Calculated properties

Formula, Functional, Remark, Electron barrier from the first layer into the second [eV]
"interface of Zn₀.₃₁₂₅Mg₀.₆₈₇₅S₀.₆₂₅Se₀.₃₇₅ with GaAs₀.₂₅P₀.₆₂₅Sb₀.₁₂₅, (110) orientation, at the in-plane lattice constant of Ge", HSE06 with spin–orbit coupling, this method failed a lab check: barrier for electrons, -0.094